First-principles data

crystal; symmetry; case; theory; remark; result
cubic AcCuO3; Pm-3m; -; r²SCAN; -; formation energy -2.3 eV per atom
orthorhombic ordered CrAs0.5P0.5; Pmmn; -; r²SCAN; -; "density 5.58 g/cm³; energy above competing phases -4 meV/atom; states at Fermi level 0.36 per eV per atom"
rhombohedral MnSc2HfSe6; R3; -; r²SCAN+rVV10; -; volume 24 Å³ per atom
tetragonal V2OI2; I4/mmm; -; r²SCAN+rVV10; -; "largest atomic moment 1.95 μB; magnetisation 0.00 T; lead of parallel spins over the best other order -348 meV per magnetic atom"
monoclinic SrLa2MnO6; P21; -; r²SCAN+U; -; magnetic moment 0.0 μB per atom
trigonal CaMnZnP2; P3m1; -; r²SCAN; -; "density 3.84 g/cm³; energy above competing phases 10 meV/atom; cohesive energy 3.62 eV/atom"
trigonal AlSi4C4N; P3m1; compare: mixture; RPBE; -; band gap in RPBE 1.59 eV
NaMnF3; Pnma; -; r²SCAN+U; -; formation energy -3.0 eV per atom
triclinic CuNiHfO4; P1; -; r²SCAN+U; -; "largest atomic moment 1.68 μB; magnetisation 0.00 T; lead of parallel spins over the best other order -40 meV per magnetic atom"
Mn4CN; I-4m2; -; optB86b-vdW; -; volume 10 Å³ per atom
tetragonal Ba2Sm2Fe4O11; P4/mmm; -; r²SCAN; -; formation energy -2.5 eV per atom
triclinic Al2MoO5; P-1; -; r²SCAN; -; "largest atomic moment 0.96 μB; magnetisation 0.00 T; lead of parallel spins over the best other order -123 meV per magnetic atom"
trigonal CoNi2Be3; P-3m1; -; r²SCAN; -; formation energy -0.4 eV per atom
monoclinic Si3As2S3; P21/c; -; r²SCAN+rVV10; -; formation energy -0.4 eV per atom
(201)-oriented orthorhombic NaCdBi surface; Pnma; -; r²SCAN+rVV10; -; work function 3.5 eV
(111)-oriented cubic Ti3Mn3N surface; Fd-3m; -; r²SCAN; -; surface energy 2.0 J/m²
monoclinic TiSbCO5; C2/m; -; r²SCAN+U+rVV10; -; "density 3.88 g/cm³; energy above competing phases 118 meV/atom"
orthorhombic Ca2Y2O5; Pnma; -; r²SCAN; -; formation energy -3.5 eV per atom
orthorhombic Co2N; Cmmm; j: 0.44, double counting: fixed, bands: pbesol, kelvin: 600; PBEsol+DMFT at 600 K with J = 0.44 eV and a fixed double counting; -; magnetic ions' share of the states at the poorer edge of the gap by DMFT, taken as 0 if there is no gap or a wide band sets it 0.00 %
Sc3Co4Pd2In2Sn; Immm; (010) surface; r²SCAN; -; surface energy 1.5 J/m²
rhombohedral Th2Mn3Si; R-3m; -; r²SCAN; the magnetic order is undecided; magnetic moment 0.0 μB per atom
orthorhombic ZrTaN3; Cmcm; -; r²SCAN; -; magnetic moment 0.0 μB per atom
monoclinic MgBe2H6; P21; -; r²SCAN; -; magnetic moment 0.0 μB per atom
monoclinic SrSiH6; C2/c; -; r²SCAN; -; "shear modulus 23 GPa; Young's modulus 58 GPa"